* diamond cubic elemental silicon [Fd-3m, #227], As-Si pair (As(Si)–Si(i)), charge +1, C1 but nearly Cs symmetry, atom: the defect's Si, with 6 Si and 1 As as neighbours: r2SCAN (remark: the structure may be metastable in r2SCAN; further local modes may be missing) single-atom (Einstein) wavenumber (stiffest axis, with all other atoms held) 345 cm-1, single-atom (Einstein) wavenumber (middle axis, with all other atoms held) 235 cm-1, single-atom (Einstein) wavenumber (softest axis, with all other atoms held) 211 cm-1, single-atom (Einstein) wavenumber (stiffest axis, with all other atoms held, 64-site cell, one k-point) 362 cm-1
* 4H-SiC [P63mc], Si on C's site next to interstitial O, 4H polytype, charge +2, C1 symmetry, atom: the defect's Si, with 1 O, 2 C and 3 Si as neighbours: r2SCAN single-atom (Einstein) wavenumber (stiffest axis, with all other atoms held) 568 cm-1, single-atom (Einstein) wavenumber (middle axis, with all other atoms held) 503 cm-1, single-atom (Einstein) wavenumber (softest axis, with all other atoms held) 335 cm-1
* quartz (silicon(IV) oxide) [P3221, #154], Al-Ge pair (AlSi–GeSi), charge -1, C1 symmetry, atom: the defect's Al, with 4 O as neighbours: r2SCAN single-atom (Einstein) wavenumber (stiffest axis, with all other atoms held) 589 cm-1, single-atom (Einstein) wavenumber (middle axis, with all other atoms held) 555 cm-1, single-atom (Einstein) wavenumber (softest axis, with all other atoms held) 535 cm-1
* HfZrO4 [Pc], N on O's site, polar orthorhombic phase, Hf and Zr in alternate (001) planes, charge +3, at a 3-fold site of O, C1 symmetry, atom: the defect's N, with 2 O, 1 Zr and 2 Hf as neighbours: r2SCAN (remark: the structure may be metastable in r2SCAN) single-atom (Einstein) wavenumber (stiffest axis, with all other atoms held) 799 cm-1, single-atom (Einstein) wavenumber (middle axis, with all other atoms held) 696 cm-1, single-atom (Einstein) wavenumber (softest axis, with all other atoms held) 474 cm-1
* zinc-blende Si0.5Ge0.5, H-O pair (H(i)–O(i)), an ordered alloy, charge -1, Cs symmetry, atom: the defect's O, with 1 Si and 1 Ge as neighbours: r2SCAN single-atom (Einstein) wavenumber (stiffest axis, with all other atoms held) 792 cm-1, single-atom (Einstein) wavenumber (middle axis, with all other atoms held) 481 cm-1, single-atom (Einstein) wavenumber (softest axis, with all other atoms held) 155 cm-1
* sapphire (aluminum(III) oxide), C-Si pair (CO–SiAl), charge -3, C1 symmetry, atom: the defect's Si, with 1 C and 2 O as neighbours: r2SCAN single-atom (Einstein) wavenumber (stiffest axis, with all other atoms held) 658 cm-1, single-atom (Einstein) wavenumber (middle axis, with all other atoms held) 476 cm-1, single-atom (Einstein) wavenumber (softest axis, with all other atoms held) 470 cm-1
* monoclinic hafnium(IV) oxide [P21/c, #14], C-Ti pair (CO–TiHf), charge +4, at a 3-fold site of O, C1 symmetry, atom: the defect's C, with 2 O and 2 Hf as neighbours: r2SCAN single-atom (Einstein) wavenumber (stiffest axis, with all other atoms held) 1104 cm-1, single-atom (Einstein) wavenumber (middle axis, with all other atoms held) 970 cm-1, single-atom (Einstein) wavenumber (softest axis, with all other atoms held) 520 cm-1
* w-aluminium nitride, B substitutional on Al (BAl), charge 0, C3v symmetry, atom: the defect's B, with 4 N as neighbours: PBEsol at r²SCAN's lattice single-atom (Einstein) wavenumber (stiffest axis, with all other atoms held) 650 cm-1
* monoclinic gallium sesquioxide, C-Zr pair (CO–ZrGa), charge -1, at a 6-fold site of Ga and a 4-fold site of O, C1 symmetry, atom: the defect's C, with 3 Ga and 1 Zr as neighbours: r2SCAN single-atom (Einstein) wavenumber (stiffest axis, with all other atoms held) 889 cm-1, single-atom (Einstein) wavenumber (middle axis, with all other atoms held) 698 cm-1, single-atom (Einstein) wavenumber (softest axis, with all other atoms held) 609 cm-1
* beta-Si3N4 [P63/m], P on Si's site, charge +1, Cs symmetry, atom: the defect's P, with 4 N as neighbours: RPBE at r²SCAN's lattice single-atom (Einstein) wavenumber (stiffest axis, with all other atoms held) 633 cm-1
* cubic Y2O3 [Ia-3], F on O's site next to N on O's site, charge 0, C1 symmetry, atom: the defect's F, with 4 Y and 1 O as neighbours: r2SCAN single-atom (Einstein) wavenumber (stiffest axis, with all other atoms held) 362 cm-1, single-atom (Einstein) wavenumber (middle axis, with all other atoms held) 263 cm-1, single-atom (Einstein) wavenumber (softest axis, with all other atoms held) 227 cm-1
* rock-salt magnesium monoxide, vacancy-H pair (v(O)–H(i)), charge +1, Oh symmetry, atom: the defect's H, with 6 Mg as neighbours: r2SCAN (remark: the H fills the vacancy) single-atom (Einstein) wavenumber (stiffest axis, with all other atoms held) 991 cm-1, single-atom (Einstein) wavenumber (middle axis, with all other atoms held) 988 cm-1, single-atom (Einstein) wavenumber (softest axis, with all other atoms held) 982 cm-1
* InGaZnO4 [P2/m], N on O's site next to interstitial H, Ga and Zn ordered in rows, charge 0, Cs symmetry, atom: the defect's N, with 1 H, 2 Ga and 1 Zn as neighbours: r2SCAN single-atom (Einstein) wavenumber (stiffest axis, with all other atoms held) 946 cm-1, single-atom (Einstein) wavenumber (middle axis, with all other atoms held) 668 cm-1, single-atom (Einstein) wavenumber (softest axis, with all other atoms held) 579 cm-1
* zinc-blende GaAs [F-43m], As on Ga's site next to O on As's site, charge -1, Cs symmetry, atom: the defect's O, with 2 Ga as neighbours: r2SCAN (remark: may depend on the cell's size and k-points) single-atom (Einstein) wavenumber (stiffest axis, with all other atoms held) 593 cm-1, single-atom (Einstein) wavenumber (middle axis, with all other atoms held) 303 cm-1, single-atom (Einstein) wavenumber (softest axis, with all other atoms held) 202 cm-1
* baddeleyite (zirconium(IV) oxide), Si-H pair (Si(Zr)–H(i)), charge +1, C1 symmetry, atom: the defect's H, with 1 O as neighbours: r2SCAN single-atom (Einstein) wavenumber (stiffest axis, with all other atoms held) 3167 cm-1, single-atom (Einstein) wavenumber (middle axis, with all other atoms held) 1057 cm-1, single-atom (Einstein) wavenumber (softest axis, with all other atoms held) 797 cm-1
* diamond (carbon), N-S pair (NC–SC), charge +1, C3v symmetry, atom: the defect's S, with 3 C as neighbours: r2SCAN single-atom (Einstein) wavenumber (stiffest axis, with all other atoms held) 646 cm-1, single-atom (Einstein) wavenumber (middle axis, with all other atoms held) 637 cm-1, single-atom (Einstein) wavenumber (softest axis, with all other atoms held) 549 cm-1
* zinc-blende indium monophosphide, N-vacancy pair (NP–VP), charge +3, Cs symmetry, atom: the defect's N, with 4 In as neighbours: r2SCAN single-atom (Einstein) wavenumber (stiffest axis, with all other atoms held) 489 cm-1, single-atom (Einstein) wavenumber (middle axis, with all other atoms held) 426 cm-1, single-atom (Einstein) wavenumber (softest axis, with all other atoms held) 383 cm-1
* diamond-cubic germanium, H-O pair (H(i)–O(i)), at the measured lattice, charge +1, C2 symmetry, atom: the defect's H, with 1 O as neighbours: r2SCAN single-atom (Einstein) wavenumber (stiffest axis, with all other atoms held) 3393 cm-1, single-atom (Einstein) wavenumber (middle axis, with all other atoms held) 1083 cm-1, single-atom (Einstein) wavenumber (softest axis, with all other atoms held) 284 cm-1
* bixbyite diindium trioxide [Ia-3, #206], F substitutional on O (FO), charge +1, C1 symmetry, atom: the defect's F, with 4 In and 2 O as neighbours: RPBE at r²SCAN's lattice single-atom (Einstein) wavenumber (stiffest axis, with all other atoms held) 372 cm-1
* orthorhombic disilicon dinitride oxide (Si2N2O) [Cmc21, #36], Al-Al pair (AlSi–AlSi), charge -1, C1 symmetry, atom: the defect's Al, with 1 O and 3 N as neighbours: r2SCAN single-atom (Einstein) wavenumber (stiffest axis, with all other atoms held) 592 cm-1, single-atom (Einstein) wavenumber (middle axis, with all other atoms held) 526 cm-1, single-atom (Einstein) wavenumber (softest axis, with all other atoms held) 448 cm-1